formula; space group; functional; result
K2TaF8; P-1, No. 2; r2SCAN; "nearest-neighbour bond length d(Ta–F) 1.90 Å; F–F nearest-neighbor distance 1.98 Å; nearest-neighbour bond length d(K–F) 2.60 Å"
K3MgBr5; I4/mcm, No. 140; r2SCAN+rVV10; "nearest-neighbour bond length d(Mg–Br) 2.47 Å; nearest-neighbour bond length d(K–Br) 3.21 Å"
C15H12AgF3N4O3S; P-1, No. 2; r2SCAN+rVV10; nearest-neighbour bond length d(Ag–N) 2.15 Å
Tl2InAlSe4; C2, No. 5; r2SCAN+rVV10; "nearest-neighbour bond length d(Al–Se) 2.39 Å; nearest-neighbour bond length d(In–Se) 2.59 Å; nearest-neighbour bond length d(Tl–Se) 3.15 Å"
Sc2Ti3Co2; C2/m, No. 12; r2SCAN; "nearest-neighbour bond length d(Ti–Co) 2.40 Å; nearest-neighbour bond length d(Sc–Co) 2.69 Å"
L12 Hf3Al; -; r2SCAN; "nearest-neighbour bond length d(Hf–Al) 3.05 Å; Hf–Hf nearest-neighbor distance 3.05 Å"
Ti3CuO; Cmcm, No. 63; r2SCAN; "nearest-neighbour bond length d(Ti–O) 2.08 Å; nearest-neighbour bond length d(Ti–Cu) 2.57 Å"
Sr8AsP3Cl4; R-3m; r2SCAN+rVV10; "nearest-neighbour bond length d(Sr–P) 2.99 Å; nearest-neighbour bond length d(Sr–As) 3.02 Å; nearest-neighbour bond length d(Sr–Cl) 3.19 Å"
HfMn2Pt9; P4/mmm, No. 123; r2SCAN; "nearest-neighbour bond length d(Mn–Pt) 2.75 Å; Pt–Pt nearest-neighbor distance 2.77 Å; nearest-neighbour bond length d(Hf–Pt) 2.79 Å"
K2Sc2As2O; I4/mmm, No. 139; r2SCAN; "nearest-neighbour bond length d(Sc–O) 2.18 Å; nearest-neighbour bond length d(Sc–As) 2.83 Å; nearest-neighbour bond length d(K–O) 3.04 Å"
TlRuTeO6; P312, No. 149; r2SCAN; "nearest-neighbour bond length d(Te–O) 1.95 Å; nearest-neighbour bond length d(Ru–O) 1.96 Å; nearest-neighbour bond length d(Tl–O) 2.82 Å"
Rb2KGeBr5; Cmc21, No. 36; r2SCAN+rVV10; "nearest-neighbour bond length d(Ge–Br) 2.50 Å; nearest-neighbour bond length d(K–Br) 3.16 Å; nearest-neighbour bond length d(Rb–Br) 3.38 Å"
YRuGe; Pnma, No. 62; r2SCAN; "nearest-neighbour bond length d(Ru–Ge) 2.52 Å; nearest-neighbour bond length d(Y–Ru) 2.93 Å"
NpF4; C2/c, No. 15; r2SCAN; nearest-neighbour bond length d(Np–F) 2.21 Å
Sc4Sn2C; I4/mmm, No. 139; r2SCAN; "nearest-neighbour bond length d(Sc–C) 2.23 Å; nearest-neighbour bond length d(Sc–Sn) 3.02 Å"
BaBe2Si2O7; Pnma, No. 62; r2SCAN; "nearest-neighbour bond length d(Be–O) 1.60 Å; nearest-neighbour bond length d(Si–O) 1.61 Å; nearest-neighbour bond length d(Ba–O) 2.82 Å"